First-principles data

| Crystal | Space group | System | Method | Computed band gap [eV] |
|---|---|---|---|---|
| YScRhPt | P4mm, #99 | (110) surface, thickness t = 11.7 Å | HSE12s | 0.00 |